First-principles data

| crystal | method | remark | ΔE_hop, easy direction [eV] | exchange diffusion barrier with a surface atom [eV] |
|---|---|---|---|---|
| single Cu adatom on one layer of pseudomorphic Ag on W(110) | GGA-PBEsol | not checked against measurements; the clean slab's structure differs between functionals; the added element's arrangement is assumed | 0.322 | 0.925 |